Calculated properties

| compound | symmetry | system | method | remark | result |
|---|---|---|---|---|---|
| wurtzite-stannite ZnAg2SiS4 | - | nitrogen-on-sulfur substitution (N_S), 2a site at x = 0, y = 0.65, z = 0.32, growth conditions giving the lowest defect formation energy | r²SCAN with HSE06 band edges | - | midgap formation energy 2.23 eV |
| AuNa2Sb | Cmcm, no. 63 | tin-on-antimony substitution (Sn_Sb), Δμ at the growth limit of lowest defect ΔH_f | r²SCAN+rVV10 with HSE06 band edges | - | formation energy at the VBM for charge state +2 1.41 eV; formation energy at the VBM for charge state 0 0.68 eV; formation energy at the VBM for charge state -1 1.10 eV |
| Rh3Er2Si(0001) surface | R-3m, no. 166 | Si-terminated, with Er beneath | r²SCAN | - | work function φ 3.53 eV |
| Ag2Sr3(01-12) surface | R-3, no. 148 | Sr-terminated, with Ag beneath | r²SCAN | - | work function φ 2.73 eV |
| MgO | - | lithium-sodium pair (Li_Mg–Na_Mg) | PBE0 | - | pairing energy (Li_Mg (q = 0) + Na_Mg (q = 0) → (Li_Mg-Na_Mg) (q = 0), > 0 is attractive) 0.53 eV; pairing energy (Li_Mg (q = 0) + Na_Mg (q = -1) → (Li_Mg-Na_Mg) (q = -1), > 0 is attractive) 0.20 eV; pairing energy (Li_Mg (q = -1) + Na_Mg (q = -1) → (Li_Mg-Na_Mg) (q = -2), > 0 is attractive) -0.46 eV |
| tapiolite Ta2FeO6(110) surface | - | terminated by 2 O, with O beneath, from the bulk band edges | r²SCAN+U | - | conduction band minimum below the vacuum level 4.42 eV |
| Zn2Si2As3P | C2, no. 5 | interstitial hydrogen (H_i) | HSE06 | - | (+/-) defect level above the top of the valence band 1.01 eV; (+/-) defect level below the bottom of the conduction band 0.78 eV |
| CuZr4P | P4/mcc, no. 124 | single aluminum impurity atom | r²SCAN | it replaces P | ΔH_soln (at solute saturation) -0.49 eV; solute relaxation volume 7.6 Å³ per solute atom |
| Nb2PdS6 | C2/m | dilute Al solute | r²SCAN+rVV10 | it replaces Pd | ΔH_soln (at solute saturation) 1.04 eV; solute relaxation volume -0.1 Å³ per solute atom |
| FeSi-type RuSi(100) surface | P2_13, no. 198 | Ru-terminated, with Si beneath | r²SCAN | - | work function φ 4.62 eV |
| Zr2InN | P63/mmc | (10-11) surface, ending in In over Zr | r²SCAN | - | work function φ 3.68 eV |
| diamond-cubic C | - | Ag_i diffusion, q = 0, unpaired electrons: 3 | RPA+ on r²SCAN's orbitals | If the spin changes on the way, to 1 unpaired electrons, the barrier in r2SCAN could be as low as 4.51 eV; If the spin changes on the way, to 1 unpaired electrons, the barrier in HSE06 could be as low as 4.36 eV; The program warned of lost_moment | migration energy for three-dimensional diffusion 5.85 eV |
| AgTlTe | Pnma, no. 62 | fluorine-on-tellurium substitution (F_Te), Δμ at the growth limit of lowest defect ΔH_f | r²SCAN+rVV10 with HSE06 band edges | - | midgap formation energy 1.73 eV |
| Ga2CaO4(100) surface | P2_1/c, no. 14 | O-terminated, with Ca beneath | r²SCAN | - | displacement of surface oxygen atoms away from the middle of the slab -0.42 Å |
| WYO4(131) surface | Cmmm, no. 65 | O-terminated, with YWO2 beneath, from the bulk band edges | r²SCAN+U | - | VBM depth below vacuum 5.07 eV |
| BiBa2SbO6 | C2/m, no. 12 | antimony on the bismuth site (Sb_Bi) | r²SCAN with HSE06 band edges | further charges may be stable | (2+/0) defect level above the top of the valence band 1.56 eV; (2+/0) defect level below the bottom of the conduction band 1.25 eV |